Computed values

a single H adatom on W(211) | transition-state theory on PBEsol (remark: the same calculation in r2SCAN+rVV10 missed its lab check on barriers) | rate per path of hopping in the second easiest direction (25 °C): 35 s⁻¹ | rate per path of hopping in the second easiest direction (100 °C): 7300 s⁻¹ | rate per path of hopping in the second easiest direction (250 °C): 3.3e+06 s⁻¹ | rate per path of hopping in the second easiest direction (400 °C): 1e+08 s⁻¹